| Compound | Symmetry | Case | Theory | Remark | Result |
|---|---|---|---|---|---|
| tetragonal GaIr2Sr2Si | No. 99 | - | DFT-PBEsol | - | volume 23 Å³ per atom |
| NiRu2Mo | - | thin film exposing the (100) face, about 8 Å thick ({11-20} on the underlying hexagonal axes), with Cu for the outermost Ni | DFT-PBEsol | - | density of states within about 0.2 eV of the Fermi level 1.112 states/eV per atom |
| monoclinic TaZr2HfSe8 | No. 12 | v(Se)^0 defect (site 2 of 4), 24-atom cell | BEEF-vdW | - | density of states within about 0.4 eV of the Fermi level 0.504 states/eV per atom |
| monoclinic AlGa2B2P5 | No. 8 | Ge(Ga) defect (site 2 of 2), 1 in 10 | PET-OMat-S (machine-learned potential) | - | substitution energy 1.0 eV |
| rhombohedral GaPt3O8 | No. 166 | Ga(Pt)^0 defect, 24-atom cell | HSE06+D3(BJ) | - | density of states within about 0.4 eV of the Fermi level 0.425 states/eV per atom |
| tetragonal CuCaO2 | No. 123 | Cd(Cu) defect, 1 in 8 | r2SCAN+SOC | - | density of states within about 0.4 eV of the Fermi level 0.157 states/eV per atom |
| YPtAu2 | I-4m2 | - | r2SCAN-L | - | density of states within about 0.4 eV of the Fermi level 0.352 states/eV per atom |
| MgScPd4Sn2 | R-3m | neutral Sn vacancy, 32-atom cell | r2SCAN+SOC | - | density of states within about 0.4 eV of the Fermi level 0.410 states/eV per atom |
| cubic VCoBa2O6 | No. 225 | - | WC | doubtful: the run may have ended in a false, metastable or unconverged electronic or spin state | density of states within about 0.4 eV of the Fermi level 0.456 states/eV per atom; spin polarisation near the Fermi level -39.04 %; largest spin moment on one atom 2.342 μB |
| hexagonal InZr3Hf3 | No. 176 | Hf(In)^0 defect, 28-atom cell, from the pure elements | SevenNet-l3i5 (machine-learned potential) | - | defect formation energy 0.5 eV |
| tetragonal MoTaN(1 1 0) surface | No. 129 | 4.3 Å film | SevenNet-l3i5 (machine-learned potential) | - | surface energy 2.2 J/m² |
| monoclinic Ag4TeSe3S2 | No. 8 | - | WC | doubtful: it includes the strain energy of another functional's geometry | energy of mixing from Ag4TeSe5 and Ag4TeS5 in the I4/m structure 3.327 meV/atom |
| trigonal TaZrSeTe3 | No. 156 | Ta(Zr)^0 defect, 24-atom cell, from the pure elements | r2SCAN+rVV10 | - | defect formation energy 2.1 eV |
| Fe5Ni6Ga | C2/m | - | DFT (r2SCAN) | - | calculated band gap 0.0 eV |
| tetragonal ordered Mg0.5Cd0.5Te | No. 123 | - | DFT-PBEsol | - | reflectance at 589 nm 39.59 %; refractive index at 589 nm 4.283; extinction coefficient at 589 nm 0.669 |
| rhombohedral ScKS2 | No. 166 | P(S) defect, 1 in 14 | hybrid DFT (HSE06) | - | calculated widest gap near the Fermi level 1.294 eV; calculated gap between filled and empty levels 0.877 eV; net spin moment of the cell 1 μB; largest spin moment on one atom 0.505 μB |
| tetragonal AlIn2PSb2 | No. 119 | - | DFT-PBEsol | - | calculated widest gap near the Fermi level 0.208 eV; calculated gap between filled and empty levels 0.208 eV |
| monoclinic ordered Ta0.25Nb1.75N3 | No. 6 | - | PET-OMAD-S (machine-learned potential) | - | elastic Debye temperature 661.8 K |
| tetragonal GaCo4Sc5(1 1 0) surface | No. 123 | 8.8 Å film | DFT (LDA) | - | density of states within about 0.2 eV of the Fermi level 0.842 states/eV per atom; largest spin moment on one atom 0.000 μB |
| triclinic Bi2Ag9Y | No. 2 | Ag(Bi)^0 defect, 36-atom cell, from the pure elements | r2SCAN+SOC | doubtful: it includes the strain energy of another functional's geometry | defect formation energy 0.3 eV |
| tetragonal PtTa(1 0 1) surface | No. 123 | 4.6 Å film | r2SCAN+SOC | - | surface energy 2.2 J/m² |
| orthorhombic Mo3Nb2Ta(1 0 0) surface | No. 35 | 9.6 Å film | HISS | - | calculated band gap 0.0 eV |
| monoclinic TiZr2HfO8 | No. 12 | F(O) defect (next to 1 Hf and 2 Zr), 1 in 24 | PBEsol+DMFT | - | largest lasting moment of a d shell in the paramagnet 0.969 μB; largest instantaneous moment of a d shell 1.366 μB |
| tetragonal Zn3SSe2(1 0 0) surface | No. 119 | 5.9 Å film | r2SCAN+D4 | - | calculated smallest direct gap 2.475 eV |